DFT results

The (011) surface of (C$_3$AsN$_3$BrF$_7$)(C$_3$AsN$_3$F$_8$)$_3$ in P1, no. 1 was studied in r²SCAN+rVV10, where its surface energy per unit area equals 0.11 J m-2.
Within r2SCAN, the (11-2) surface of LiCaB9 in C2/m is found to have a surface energy per unit area of 1.93 J m-2.
The (010) surface of Zn$_5$In$_2$Sn$_5$N$_{12}$ in Cm, no. 8 was studied in r²SCAN+rVV10, where its surface energy per unit area equals 1.49 J m-2.
The (0001) surface of Li$_3$Ti$_3$Ta$_5$Co$_8$Si$_8$ in R3m, no. 160 (without spin polarization) was studied in r2SCAN (remark: may be polar), where its surface energy per unit area equals 2.00 J m-2.
Within r2SCAN, the (102) surface of NiPd$_5$ in P4/mmm, no. 123 is found to have a surface energy per unit area of 1.79 J m-2.
The (103) surface of ScFeCo in Imma was studied in r2SCAN, where its surface energy per unit area equals 2.17 J m-2.
The (10-1) surface of LiAuO2 in C2/m was studied in r2SCAN, where its surface energy per unit area equals 0.35 J m-2.
The (110) surface of K$_2$Pt$_2$V$_2$OS$_7$ in Pmn2$_1$, no. 31 was studied in r²SCAN+rVV10, where its surface energy per unit area equals 0.80 J m-2.